Computed values

gas-phase abstraction Al(CH3CH(CH3)O)(CH3)2 + H → Al(CH3CH(CH3)O)(CH2)(CH3) + H2 by ωB97X-D3(BJ) -> Hirshfeld atomic charge of aluminum in product 1 0.58 e, interatomic distance for the second product's new H-H bond 0.76 Å, Mayer bond order of the new H-H bond in the second product 1.00